DFT results

The initial uptake of dicarbonyl(cyclopentadienyl)(ethyl)ruthenium with no inhibitor on bare Ru(0001) versus hydroxylated monoclinic ZrO2(-111), with 4.5 bridging OH per nm² (precursor at 10 Pa) was studied in transition-state theory on r2SCAN+rVV10 (no better than guessing on published processes) (remark: this method missed its lab check on sticking probabilities; first steps on ideal surfaces, not a film's selectivity; this approach missed its lab check on selectivity; uptake on Ru(0001) may be too high), where its log10 of the uptake rate on Ru(0001) over that on ZrO2 (150 °C) equals 14.4, its log10 of the uptake rate on Ru(0001) over that on ZrO2 (250 °C) equals 11.7 and its log10 of the uptake rate on Ru(0001) over that on ZrO2 (350 °C) equals 9.9.